Calculated properties

TaWS3Se (P3m1), Sb substituting for Ta, 1 in 4
functional: PBE+D3(BJ)
length of lattice vector a: 3.279 Å
c-axis lattice parameter: 12.33 Å
average distance from the dopant site to its 6 nearest neighbors: 2.670 Å
ΔV<sub>atom</sub>/V<sub>atom</sub>: 2.214 %